DFT results

revPBE run on L12 LiAl3 finished: effective isotropic shear modulus μ = 42.0 GPa, isotropic modulus of elasticity E = 103 GPa, polycrystalline Poisson's ratio ν = 0.225, elastic constant C11 = 127 GPa, elastic constant C12 = 29.7 GPa, elastic constant C13 = 29.7 GPa
revPBE run on bixbyite indium(III) oxide (remark: of the electrons alone, at long wavelengths) finished: optical refractive index = 2.25, Δn = 0.000 [experiment: refractive index = 1.95 (at 1250 nm)]